Simulation summary

harmonic transition-state theory on rev-vdW-DF2 gives the reaction RuCp2* → Ru(Cp)* + (Cp)* on Ru(0001) precovered with 1.9 (Cp) per nm² (1.59 nm² cell) (remark: this method missed its lab check on clean surfaces' barriers; DFT didn't follow the whole path; may be too fast, as any rise to the separated fragments isn't counted) a log10 of the forward rate constant in s⁻¹ (200 °C) of -0.5, a log10 of the forward rate constant in s⁻¹ (300 °C) of 1.8, a log10 of the forward rate constant in s⁻¹ (400 °C) of 3.4 and a log10 of the reaction probability per collision from the gas (300 °C, if the layer doesn't block it) of -9.5.
harmonic transition-state theory on rev-vdW-DF2 gives the elementary step MoO$_2$Br$_2$* + SiI$_3$* → MoO$_2$Br* + SiBrI$_3$* on Si-terminated tetragonal MoSi$_2$(112) (remark: this method missed its lab check on barriers; further bonds break past the saddle) a log10 of the forward rate constant in s⁻¹ (200 °C, per site at unit coverages) of 7.5, a log10 of the forward rate constant in s⁻¹ (300 °C, per site at unit coverages) of 8.4 and a log10 of the forward rate constant in s⁻¹ (400 °C, per site at unit coverages) of 9.0.
harmonic transition-state theory on r2SCAN+rVV10//rev-vdW-DF2 predicts that the bond scission of adsorbed Si$_3$H$_8$ that gives SiH$_3$SiH$_2$* and SiH$_3$* on the Si-terminated (111) surface of CoSi$_2$ (remark: the same calculation in rev-vdW-DF2 missed its lab check on barriers; an adsorbed state has a lower form, perhaps behind a barrier) has a log10 of the forward rate constant in s⁻¹ (200 °C) of 4.3, a log10 of the forward rate constant in s⁻¹ (300 °C) of 5.6 and a log10 of the forward rate constant in s⁻¹ (400 °C) of 6.6.
harmonic transition-state theory on r2SCAN+rVV10//rev-vdW-DF2 gives Al(N(CH3)2)2* + RuCl4* → Al(N(CH3)2)2Cl* + RuCl3* on the Al-terminated RuAl(100) surface (remark: the same calculation in rev-vdW-DF2 missed its lab check on barriers; close to its periodic image, so may depend on the cell's size) a log10 of the forward rate constant in s⁻¹ (200 °C, per site at unit coverages) of 11.0, a log10 of the forward rate constant in s⁻¹ (300 °C, per site at unit coverages) of 11.3 and a log10 of the forward rate constant in s⁻¹ (400 °C, per site at unit coverages) of 11.5.